{"formula": "intermetallic Mn3Co3Ni2", "sg": "Immm, orthorhombic", "case": "+1% biaxial strain in the (100) plane", "xc": "PET-OMat-S (machine-learned potential)", "volume [Å³/atom]": 11.6}
{"formula": "intermetallic Ni5AuIn2", "sg": "I4/mmm, tetragonal", "case": "on the lattice of CoNi5In2", "xc": "WC", "calculated band gap [eV]": 0.00}
{"formula": "ordered Mg0.25Cd0.75Te", "sg": "P-4m2, tetragonal", "case": "on the lattice of MgZn3Te4", "xc": "DFT-HSE06", "calculated smallest direct gap [eV]": 2.505, "hole mass (harmonic mean over directions) [m_e]": 0.288}
{"formula": "MnCo2Mg3", "sg": "P4/mmm", "case": "on the lattice of MnCo2Tl3", "xc": "PBEsol+SOC", "net magnetic moment [μB/atom]": 1.12}
{"formula": "scheelite strontium tungstate", "case": "-1.5% uniaxial strain along [110]", "xc": "DFT-r2SCAN", "hole mass (harmonic mean over directions) [m_e]": 2.396, "energy relative to the unstrained cell [meV/atom]": 1.258, "uniaxial stress, positive in tension [GPa]": -1.655}
{"formula": "intermetallic Ta2RuPt", "sg": "Cmmm, orthorhombic", "xc": "DFT-PBEsol", "volume [Å³/atom]": 15.7}
{"formula": "vanadium platinum carbide (V5PtC2)", "sg": "Immm, orthorhombic", "xc": "DFT-HSE06", "density of states within about 0.2 eV of the Fermi level [states/eV per atom]": 0.546}
{"formula": "PbSbF5", "sg": "Cc", "xc": "rev-vdW-DF2", "density [g/cm³]": 6.349, "mean distance to the nearest neighbour [Å]": 2.184, "lattice constant a [Å]": 13.50, "lattice constant b [Å]": 6.020, "lattice constant c [Å]": 6.124, "β of the conventional cell [°]": 117.0}
{"formula": "Bi2Ge2O7", "sg": "Fd-3m, cubic", "case": "-1.2% uniaxial strain along [001]", "xc": "DFT-PBEsol", "calculated band gap [eV]": 2.27}
{"formula": "W2Mo2SSe7", "sg": "P3m1", "case": "+1.5% biaxial strain in the (0001) plane", "xc": "DFT (LDA)", "remark": "doubtful: the gap is so narrow that the bands may be inverted", "mean electron effective mass [m_e]": 0.65}
{"formula": "ScInGe2O7", "sg": "C2, monoclinic", "case": "C2 order with 33% unlike pairs", "xc": "DFT-r2SCAN", "formation energy [eV/atom]": -2.33}
{"formula": "intermetallic TiMoCo8Al2", "sg": "P3m1, trigonal", "xc": "DFT-PBEsol", "remark": "without LO-TO splitting", "highest zone-center phonon frequency [cm-1]": 412}
{"formula": "BaSe2Te", "sg": "P-421m", "xc": "MACE-MPA-0 (machine-learned potential)", "formation energy [eV/atom]": -1.04}
{"formula": "lead manganese tungstate", "sg": "Fm-3m, cubic", "xc": "DFT-HSE06", "net magnetic moment [μB/atom]": 0.50}
{"formula": "ordered InTe0.5Se0.5", "sg": "P-6m2, hexagonal", "case": "P-6m2 order with 0% unlike pairs", "xc": "PET-MAD-S 1.6+D3(BJ) (machine-learned potential)", "elastic constant C44 [GPa]": 10.74, "highest zone-centre vibration of the computed cell [cm⁻¹]": 219.8, "energy relative to the P-6m2 order with 33% unlike pairs [meV/atom]": 2.712, "Poisson's ratio (Hill average)": 0.263}
{"formula": "manganese iridium oxide (MnIrO4)", "sg": "P2/m, monoclinic", "xc": "r2SCAN+SOC", "net magnetic moment [μB/atom]": 0.38}